Relaxed structures from a DFT study of these cases:
- cleavage on the (0001) plane of WS2 (P63/mmc); 2H polytype
- the (0001) surface of WS2 (P63/mmc); 2H polytype, cut between atomic planes 3.12 Å apart, with S outermost on both sides

They can include metastable forms, forms that only their symmetry keeps from distorting, and reference structures, such as a clean host or a free molecule. Many lattices were held, and may come from another functional. Learned potentials proposed many of the starting structures, and made any amorphous part.

A slab (8 S and 4 W atoms), relaxed in r2SCAN+rVV10 with the first 4 atoms held:
12
Lattice="3.1703 0 0 1.5851 2.7455 0 0 0 34.3" pbc="T T F"
W 1.585 0.916 14.052
S 3.17 1.831 15.614
S 1.585 0.916 18.731
W 3.17 1.831 20.293
S 0 0 6.162
W 1.585 0.916 7.724
S 0 0 9.285
S 3.17 1.831 12.491
S 1.585 0.916 21.854
S 0 0 25.06
W 3.17 1.831 26.621
S 0 0 28.183

A slab (8 S and 4 W atoms), relaxed in r2SCAN+rVV10 with the first 4 atoms held:
12
Lattice="3.1703 0 0 1.5851 2.7455 0 0 0 34.3" pbc="T T F"
W 1.585 0.915 14.052
S 3.17 1.83 15.614
S 1.585 0.915 18.731
W 3.17 1.83 20.293
S 1.58 0.909 6.238
W 3.165 1.824 7.8
S 1.579 0.909 9.361
S 3.17 1.83 12.491
S 1.585 0.915 21.854
S 3.192 1.864 24.987
W 1.607 0.949 26.549
S 3.193 1.864 28.11

The crystal (WS2), relaxed in rev-vdW-DF2 with the lattice free:
{"group": "P6_3/mmc", "cell": {"a": 3.171, "c": 12.43}, "sites": [["S", "4f", "1/3", "2/3", 0.6232], ["W", "2c", "1/3", "2/3", 0.25]]}

A slab (16 S and 8 W atoms), relaxed in r2SCAN+rVV10 with the first 8 atoms held:
24
Lattice="3.1703 0 0 0 5.4911 0 0 0 34.3" pbc="T T F"
W 1.585 0.915 14.052
W 0 3.661 14.052
S 0 1.83 15.614
S 1.585 4.576 15.614
S 1.585 0.915 18.731
S 0 3.661 18.731
W 0 1.83 20.293
W 1.585 4.576 20.293
S 1.585 0.915 6.25
S 0 3.661 6.25
W 0 1.83 7.812
W 1.585 4.576 7.812
S 1.585 0.915 9.374
S 0 3.661 9.374
S 0 1.83 12.491
S 1.585 4.576 12.491
S 1.585 0.915 21.855
S 0 3.661 21.855
S 0 1.83 24.972
S 1.585 4.576 24.972
W 1.585 0.915 26.534
W 0 3.661 26.534
S 0 1.83 28.096
S 1.585 4.576 28.096

A slab (16 S and 8 W atoms), relaxed in r2SCAN+rVV10 with the first 8 atoms held:
24
Lattice="3.1703 0 0 0 5.4911 0 0 0 34.3" pbc="T T F"
W 1.585 0.916 14.052
W 0 3.661 14.052
S 0 1.831 15.614
S 1.585 4.576 15.614
S 1.585 0.916 18.731
S 0 3.661 18.731
W 0 1.831 20.293
W 1.585 4.576 20.293
S 1.585 2.74 6.175
S 0 5.486 6.175
W 1.585 0.91 7.736
W 0 3.655 7.736
S 1.585 2.74 9.298
S 0 5.486 9.298
S 0 1.831 12.492
S 1.585 4.576 12.492
S 1.585 0.916 21.853
S 0 3.661 21.853
S 0 0.006 25.047
S 1.585 2.752 25.047
W 0 1.836 26.609
W 1.585 4.582 26.609
S 0 0.006 28.17
S 1.585 2.752 28.17
